First-principles data

tetragonal ZrPdIn$_{2}$ [No. 123] was studied in HSE06, where its density of states within about 0.4 eV of the Fermi level equals 0.354 states/eV per atom.
Within r2SCAN+SOC, triclinic S2 Se2 V1 W1 [P1, no. 1] is found to have a density of states within about 0.4 eV of the Fermi level of 0.495 states/eV per atom.